First-principles data

Calculations on monoclinic La2IrRhAu (Pm) with rVV10 yield a calculated E_gap of 0.00 eV. With r2SCAN-L, we obtain for a 2D slab of rhombohedral Ga2S2Te (R-3m) (2 layers) a calculated E_gap of 0.00 eV. With sX-LDA, we obtain for In2BP3 (I-4m2) a calculated E_gap of 0.60 eV. Calculations on TiVO4 (Pmma) with LDA yield a calculated E_gap of 0.00 eV. Calculations on tetragonal YPtZnAl2 (I4mm) with r2SCAN yield a calculated E_gap of 0.00 eV. With HSE12s, we obtain for orthorhombic ordered Ta0.75Nb0.25Au2 (Immm) a calculated E_gap of 0.00 eV. Calculations on orthorhombic TiCoSi (Pnma) with r2SCAN+rVV10 yield a calculated E_gap of 0.00 eV. Calculations on monoclinic CuAg3Cd2Ge2Te8 (C2) with ωB97X yield a calculated E_gap of 4.55 eV. With r2SCAN, we obtain for the hexagonal Hf6PtP2 (10-10) surface (P-62m) (12.7 Å film) a calculated E_gap of 0.00 eV. With HSE06, we obtain for a (001)-cut slab of Ti4CSb2 (about 14 Å thick (on the ordered crystal's own axes), with V for the outermost Ti) a calculated E_gap of 0.00 eV. Calculations on the (11-20) surface of Ni3Cu (R-3m) (4.9 Å film) with PBEsol yield a calculated E_gap of 0.00 eV. With HSE06+D3, we obtain for monoclinic ordered CdI1.5Br0.5 (Pm) a calculated E_gap of 3.36 eV. With LDA, we obtain for the (101) surface of RhSn4 (P4/nbm) (8.5 Å film) a calculated E_gap of 0.00 eV. In the lab, bulk CuAlSe2 (chalcopyrite, I-42d) shows a band gap of 2.7 eV (direct). With HSE06, we obtain for the rhombohedral CuAlSe2 (11-20) surface (R3m) (11.9 Å film) a calculated E_gap of 1.42 eV. With WC, we obtain for the hexagonal Au3Ag (0001) surface (P63/mmc) (9.6 Å film) a calculated E_gap of 0.00 eV. In experiments on bulk CuBiS2 (Pnma), the band gap is 1.65 eV (approximate value). Calculations on the orthorhombic CuBiS2 (100) surface (Fdd2) (7.6 Å film) with MS-PBEl yield a calculated E_gap of 1.18 eV.